crystal & space group & case & theory & remark & result \\
\hline
orthorhombic Zr6NbRh5(001) surface & Immm & slab thickness = 13.7 Å & HSE06 & - & calculated electronic band gap 0.0 eV \\
tetragonal Sr3CaAg4 & P4/mmm & Pb_Ag center, 1/16 substitution & vdW-DF-cx & doubtful: it includes the strain energy of another functional's geometry & energy of substitution -0.9 eV \\